Q: What does r2SCAN+rVV10 give for C4H5N3S (P2_1/c, No. 14)?
A: The conduction-band effective mass is 12.00 mₑ.

Task: estimate the DFT (r2SCAN) result for Mg2AgSn (P2_1/m, No. 11).
Answer: E_f -0.1 eV atom⁻¹

Q: What does DFT (r2SCAN) give for Cs2K2RuO4 (C2/m, No. 12)?
A: The calculated minimum direct band gap is 0.74 eV.

Task: estimate the DFT (r2SCAN) result for La4InGa3 (R-3m).
Answer: average imaginary part of the interband relative permittivity (800–2500 nm) 38

Task: estimate the DFT (r2SCAN) result for CoPdAl2 (P4/mmm, No. 123).
Answer: unscreened Drude ħω_p 6.41 eV, smallest principal value of unscreened ħω_p 5.54 eV, lowest plasmon energy 18.49 eV, solar-weighted absorptance of an optically thick sample 42 %, daylight transmittance of a 10 nm film 46 % and width of the hyperbolic frequency range 0.00 eV

Q: What does DFT (r2SCAN) give for Pt2AuZn3 (P4/mmm, No. 123)?
A: The NN Pt–Zn separation is 2.64 Å and the NN Au–Zn separation is 2.80 Å.

Task: estimate the r2SCAN+U result for Sr2BiNiO6 (P2_1/c, No. 14).
Answer: size of the spin moment per nickel atom with spin-orbit interaction included 1.12 Bohr magnetons and net spin magnetic moment including spin–orbit interaction 1.00 μB per formula unit

Task: estimate the DFT (r2SCAN) result for Fe4Rh5Pd2 (C2/m, No. 12).
Answer: E_f -0.1 eV atom⁻¹

Task: estimate the DFT (r2SCAN) result for Pd5PtAl6 (Immm, No. 71).
Answer: NN Pd–Al separation 2.63 Å and NN Pt–Al separation 2.64 Å

Task: estimate the DFT (r2SCAN) result for YSc2Pt9 (P4/mmm).
Answer: NN Pt–Pt separation 2.80 Å, NN Sc–Pt separation 2.80 Å and NN Y–Pt separation 2.84 Å

Task: estimate the DFT (r2SCAN) result for Mg2PdBi2 (Ibam).
Answer: real part of the dielectric function at 633 nm -1.9 and optical dielectric constant (imaginary part, 633 nm) 6.5

Task: estimate the DFT (r2SCAN) result for Ta3Ru (Cmcm).
Answer: resistivity–mean free path product along the worst axis 16.3 ×10⁻¹⁶ Ω m²

Task: estimate the DFT (r2SCAN) result for Y2NiPt4Ga3 (P-4m2).
Answer: real part of the dielectric function at 633 nm -6.6 and optical dielectric constant (imaginary part, 633 nm) 18

Q: What does DFT (r2SCAN) give for Fe5B3 (I4/mcm, No. 140)?
A: The absorptive part of the interband relative permittivity at 3 eV is 13 and the absorptive part of the interband relative permittivity at 5 eV is 8.3.

Task: estimate the r2SCAN+U result for Sr3Fe2RuO9 (P-3m1, No. 164).
Answer: reflectivity (450 nm) 24 %, reflectivity (550 nm) 35 %, reflectivity (633 nm) 24 % and reflectivity (650 nm) 22 %

Task: estimate the DFT (r2SCAN) result for Hf6Pd7Ga16 (Fm-3m, No. 225).
Answer: density of electronic states at εF 0.16 per eV per atom

Task: estimate the DFT (r2SCAN) result for CsBaB3O6 (P321).
Answer: electron density-of-states effective mass 0.57 mₑ, electron effective density of states (Nc) at room temperature 1.1e+19 cm^-3, spacing of the two lowest CBs 0.69 eV, mh 2.2 mₑ, density-of-states mass md* for holes 2.5 mₑ and Nv at room temperature 1e+20 cm^-3

Task: estimate the DFT (r2SCAN) result for Zr3RuRh2 (P4/mmm).
Answer: density of electronic states at εF 0.77 per eV per atom

Q: What does r2SCAN+rVV10 give for C3H3O3N2Br (P2_1/m, No. 11)?
A: The mn* at 20° to the bc-plane normal is 5.0 mₑ, the b-axis electron effective mass is 5.5 mₑ and the electron effective mass me* at 20° from c is 8.6 mₑ.

Task: estimate the DFT (r2SCAN) result for Pt3AlSi5 (C2/c).
Answer: volume-normalized absorption cross section of a small nanosphere in water (400–700 nm) 18 μm²/μm³ and volume-normalized absorption cross section of a small nanosphere in water (700–1350 nm) 8.4 μm²/μm³

Task: estimate the r2SCAN shifted to the HSE06 gap result for SrTiF6 (Fm-3m, No. 225).
Answer: n∞ 1.41, electronic contribution to the dielectric constant 1.99, refractive index at 589 nm 1.42, νd 53, threshold energy for direct absorption of 1 per micrometer 7.30 eV and calculated blueshift of the absorption onset from the bandgap 0.14 eV

Task: estimate the DFT (r2SCAN) result for RbAcF4 (P4/mmm).
Answer: mean Rb Bader volume 24.9 Å^3, mean Ac Bader volume 21.6 Å^3 and mean F Bader volume 16.4 Å^3

Task: estimate the DFT (r2SCAN) result for ZnSnSi2O6 (C2/c).
Answer: main component Vzz of the EFG tensor at Zn 11.5 ×10²¹ V/m², (Vxx − Vyy)/Vzz at the Zn site 0.49, Zn quadrupolar coupling magnitude 33.9 MHz, highest NQR transition frequency for Zn 9.74 MHz, main component Vzz of the EFG tensor at Sn -22.3 ×10²¹ V/m² and (Vxx − Vyy)/Vzz at the Sn site 0.46

Q: What does r2SCAN+U give for O3-type NaCrO2?
A: The mean Na Bader volume is 7.4 Å^3, the mean Cr Bader volume is 7.8 Å^3 and the mean O Bader volume is 12.7 Å^3.